Simulation summary

DFT-r2SCAN gives a C interstitial defect in B<sub>3</sub>Ni<sub>7</sub> (space group P6<sub>3</sub>mc) a binding energy (BE) of one additional C atom of -2.02 eV, a volume change on inserting one C atom of 8.0 Å^3 and a change in total cell magnetisation on addition of one carbon atom of 0.00 μB.
r2SCAN+rVV10 gives a C interstitial defect in Cd<sub>2</sub>MgSSe<sub>2</sub> (space group Cmc2<sub>1</sub>) a binding energy (BE) of one additional C atom of -4.94 eV, a volume change on inserting one C atom of 7.6 Å^3 and a change in total cell magnetisation on addition of one carbon atom of 2 μB.
r2SCAN+U predicts that a C interstitial defect in BaCoLa<sub>8</sub>O<sub>26</sub>Si<sub>6</sub> (space group P3) has a binding energy (BE) of one additional C atom of -4.56 eV, a volume change on inserting one C atom of 20.4 Å^3 and a change in total cell magnetisation on addition of one carbon atom of 0.00 μB.
DFT-r2SCAN predicts that a C interstitial defect in La<sub>3</sub>Ni<sub>4</sub>O<sub>2</sub>P<sub>4</sub> (space group I4/mmm) has a binding energy (BE) of one additional C atom of -0.88 eV, a volume change on inserting one C atom of 4.9 Å^3 and a change in total cell magnetisation on addition of one carbon atom of 0.00 μB.
r2SCAN+rVV10 predicts that a C interstitial defect in NaPrSe<sub>2</sub> (space group R-3m) (remark: 4f moments left out) has a binding energy (BE) of one additional C atom of -4.60 eV, a volume change on inserting one C atom of 13.8 Å^3 and a change in total cell magnetisation on addition of one carbon atom of 2 μB.
DFT-r2SCAN predicts that a C interstitial defect in SbSc<sub>2</sub>Sn (space group Cmcm) has a binding energy (BE) of one additional C atom of -1.68 eV, a volume change on inserting one C atom of 10.8 Å^3 and a change in total cell magnetisation on addition of one carbon atom of 0.00 μB.
DFT-r2SCAN predicts that a C interstitial defect in ScSi<sub>3</sub> (space group Cmcm) (remark: with one Si atom pushed out of its site, with the framework broken) has a binding energy (BE) of one additional C atom of -1.42 eV.
DFT-r2SCAN gives a C interstitial defect in S<sub>4</sub>Sc<sub>5</sub>Si (space group I4/m) a binding energy (BE) of one additional C atom of -2.13 eV, a volume change on inserting one C atom of 13.8 Å^3 and a change in total cell magnetisation on addition of one carbon atom of 0.00 μB.
DFT-r2SCAN gives a C interstitial defect in Cd<sub>2</sub>Pd<sub>5</sub>Tl (space group I4/mmm) a binding energy (BE) of one additional C atom of -2.30 eV, a volume change on inserting one C atom of 10.8 Å^3 and a change in total cell magnetisation on addition of one carbon atom of 0.00 μB.
DFT-r2SCAN predicts that interstitial C in monoclinic Nb6C5 (space group C2/m) has a binding energy (BE) of one additional C atom of -0.20 eV, a volume change on inserting one C atom of 0.5 Å^3 and a change in total cell magnetisation on addition of one carbon atom of 0.00 μB.
DFT-r2SCAN gives the C self-interstitial in C<sub>2</sub>GaHf<sub>4</sub> (space group Cmcm) a binding energy (BE) of one additional C atom of -0.57 eV, a volume change on inserting one C atom of 5.1 Å^3 and a change in total cell magnetisation on addition of one carbon atom of 0.00 μB.
DFT-r2SCAN gives interstitial C in Sr2RhO3 (space group Immm) (remark: may include the filling of a band) a binding energy (BE) of one additional C atom of -2.46 eV.
DFT-r2SCAN predicts that a C interstitial defect in N<sub>3</sub>Sc<sub>2</sub>Ti<sub>2</sub> (space group C2/m) has a binding energy (BE) of one additional C atom of 1.15 eV, a volume change on inserting one C atom of -0.1 Å^3 and a change in total cell magnetisation on addition of one carbon atom of 0.00 μB.
DFT-r2SCAN predicts that the C self-interstitial in CHf<sub>4</sub>O (space group P2<sub>1</sub>/c) has a binding energy (BE) of one additional C atom of 1.54 eV, a volume change on inserting one C atom of 2.6 Å^3 and a change in total cell magnetisation on addition of one carbon atom of 0.00 μB.
DFT-r2SCAN gives a C interstitial defect in Al<sub>6</sub>Pt<sub>4</sub>Sm (space group P-6m2) (remark: 4f moments left out) a binding energy (BE) of one additional C atom of -2.54 eV, a volume change on inserting one C atom of 7.6 Å^3 and a change in total cell magnetisation on addition of one carbon atom of 0.00 μB.
DFT-r2SCAN predicts that a C interstitial defect in α-aluminium oxide (space group R-3c) has a binding energy (BE) of one additional C atom of -9.14 eV, a volume change on inserting one C atom of 11.9 Å^3 and a change in total cell magnetisation on addition of one carbon atom of 0.00 μB.